PBEsol gives the titanium aluminum nitride Ti<sub>3</sub>AlN (space group Pm-3m) a calculated VBM–CBM gap of 0.00 eV.